1. cubic perovskite caesium magnesium chloride: DFT-r2SCAN lattice parameter along the a axis 5.078 Å, ρ 3.341 g/cm³, avg. NN distance rNN 2.750 Å, average nearest-neighbor distance around Cs (CN = 12) 3.591 Å [experimental value: CsMgCl3 (hexagonal, CsNiCl3 type, P63/mmc): density 3.07 g/cm³ (single crystal, directly measured density)]